Simulation summary

[MACE-MPA-0 (machine-learned potential)] rhombohedral ordered Sn0.125Ge0.125Si0.75 in No. 160: shear modulus (Hill average) = 38.19 GPa, Young's modulus (Hill average) = 98.23 GPa, elastic constant C11 = 131.3 GPa, elastic constant C12 = 52.05 GPa, elastic constant C13 = 45.72 GPa, elastic constant C33 = 139.4 GPa
[SevenNet-0 (machine-learned potential)] hexagonal CaIn2AsP in No. 186: shear modulus (Hill average) = 23.84 GPa, Young's modulus (Hill average) = 61.94 GPa, elastic constant C11 = 91.47 GPa, elastic constant C12 = 38.08 GPa, elastic constant C13 = 30.43 GPa, elastic constant C33 = 82.74 GPa